| Compound | Space group | System | Method | Remark | Isotropic ²⁹Si hyperfine coupling a [MHz] | Axial ²⁹Si hyperfine coupling b (A∥ = a + 2b) [MHz] |
|---|---|---|---|---|---|---|
| Si | - | defect pair of Ga at a substitutional site and Se at a substitutional site, charge 0, spin 1/2, about C3v symmetry, nucleus: Si with 3 Si at 2.34 Å and 1 Se at 2.49 Å, with the most spin, mean of 3 alike | HSE | probably depends on the cell's size; the isotropic part lacks core polarization | -25.5 | -11.6 |
| 4H-SiC | P6_3mc, no. 186 | defect pair of a B-on-C substitution and a vanadium-on-Si substitution, 4H polytype, charge -1, spin 1/2, on the quasi-cubic site of C and the quasi-cubic site of Si, about Cs symmetry, nucleus: Si with 3 C at 1.90 to 1.92 Å and 1 B at 1.92 Å, 3.21 Å from the atom with the most spin, mean of 2 alike | DD-PBE0 on HSE06 geometries | a mean over unlike nuclei or directions; sensitive to the k-mesh; the isotropic part lacks core polarization | -35.1 | -1.61 |
| monoclinic ZrO2 | P2_1/c, no. 14 | defect pair of a N-on-O substitution and a Si-on-Zr substitution, charge +2, spin 1/2, on the O site with 3 Zr at a mean 2.09 Å, about C1 symmetry, nucleus: Si with 4 O at 1.71 to 1.79 Å and 1 N at 1.84 Å, part of the defect, 1.84 Å from the atom with the most spin | r2SCAN on HSE06 geometries | the isotropic part lacks core polarization | 24.7 | -0.63 |
| α-quartz SiO2 | - | defect pair of a B-on-Si substitution and a Zr-on-Si substitution, charge 0, spin 1/2, about C1 symmetry, nucleus: Si with 4 O at 1.60 to 1.61 Å, 4.3 Å from the atom with the most spin | HSE | the isotropic part lacks core polarization | -1.23 | -0.21 |
| β-Si3N4 | P6_3/m, no. 176 | Bi-on-Si substitution, charge 0, spin 1/2, about Cs symmetry, nucleus: Si with 4 N at 1.69 to 1.76 Å, 1.69 Å from the atom with the most spin, mean of 2 alike | r2SCAN on HSE06 geometries | this charge is never the stable one; the isotropic part lacks core polarization | 9.06 | -0.93 |
| zircon-type HfSiO4 | - | Sb-on-Hf substitution, charge 0, spin 1/2, about D2d symmetry, nucleus: Si with 4 O at 1.62 Å, 3.01 Å from the atom with the most spin, mean of 2 alike | r2SCAN on HSE06 geometries | this charge is never the stable one; the isotropic part lacks core polarization | 3.88 | -0.64 |
| zircon (ZrSiO4) | - | defect pair of a La-on-Zr substitution and a La-on-Zr substitution, charge -1, spin 1/2, about Cs symmetry, nucleus: Si with 4 O at 1.60 to 1.62 Å, 1.62 Å from the atom with the most spin | PBEsol on HSE06 geometries | the isotropic part lacks core polarization | 14.6 | -0.35 |
| zinc-blende SiGe | F-43m | Zn on Si's site, an ordered alloy, charge 0, spin 1, about C3v symmetry, nucleus: Si with 4 Ge at 2.40 Å, 6.04 Å from the atom with the most spin, mean of 6 alike | HSE | probably depends on the cell's size; the isotropic part lacks core polarization | -0.95 | -1.12 |